| crystal | symmetry | case | functional | remark | energy of substitution [eV] |
|---|---|---|---|---|---|
| ordered Ta<sub>0.5</sub>Nb<sub>0.5</sub>N | No. 174 | B<sub>N</sub> defect, 1 in every 18 substituted | r2SCAN | - | 2.80 |
| ordered Mg<sub>0.5</sub>Cd<sub>0.5</sub>S | No. 166 | Al<sub>Cd</sub> defect, 1 in every 7 substituted | MS2 | doubtful: it includes the strain energy of another functional's geometry | -0.06 |
| ordered Al<sub>0.75</sub>In<sub>0.25</sub>Sb | No. 215 | Sn<sub>Sb</sub> defect, 1 in every 16 substituted | PBEsol | doubtful | 0.88 |
| SnSi5C6 | P3m1 | Ga substituting for Si (site 1 of 5), 1 in 15 | SCAN | doubtful: it includes the strain energy of another functional's geometry | 2.22 |
| GeSi5 | P-1 | P substituting for Ge, 1 in 4 | PBEsol | - | 0.09 |
| ordered Si<sub>0.5</sub>Ge<sub>0.25</sub>Sn<sub>0.25</sub> | No. 160 | As<sub>Sn</sub> defect, 1 in every 7 substituted | r2SCAN | doubtful | 0.07 |
| wurtzite ZnS | - | Se<sub>S</sub> defect, 1 in every 18 substituted | PBE | - | 0.29 |
| Rh3Si2 | P-3m1 | Fe substituting for Rh (12-fold site), 1 in 18 | r2SCAN | - | 1.42 |
| ordered SnS<sub>0.2</sub>Se<sub>1.8</sub> | No. 156 | Sb<sub>Se</sub> defect (site 8 of 9), 1 in every 27 substituted | PET-MAD-S 1.6 (machine-learned potential) | doubtful: it includes the strain energy of another functional's geometry | 2.15 |
| In1 Na1 Se2 | No. 166 | P<sub>Se</sub> defect, 1 in every 14 substituted | RPBE | doubtful: it includes the strain energy of another functional's geometry | 2.34 |
| Hf2ZrS2Se4 | Cm | N substituting for Se (site 4 of 4), 1 in 12 | optB88-vdW | doubtful: it includes the strain energy of another functional's geometry | 0.23 |
| Mg5 Pb1 | No. 189 | Zn<sub>Mg</sub> defect (next to 10 Mg and 2 Pb), 1 in every 30 substituted | PET-OMAD-S (machine-learned potential) | - | 0.15 |
| beta-TaNO | - | As<sub>O</sub> defect, 1 in every 8 substituted | SevenNet-l3i5 (machine-learned potential) | - | 7.80 |
| Al2 Ga3 In1 Sb6 | No. 157 | Si<sub>Ga</sub> defect, 1 in every 9 substituted | PBE | doubtful: it includes the strain energy of another functional's geometry | 1.12 |
| delta-MoN | No. 186 | Cl<sub>N</sub> defect (site 2 of 2), 1 in every 16 substituted | LDA | doubtful: it includes the strain energy of another functional's geometry | 4.16 |
| N1 Ti1 | - | vanadium substitutional on titanium, 1 in every 16 substituted | PBE | doubtful | 1.51 |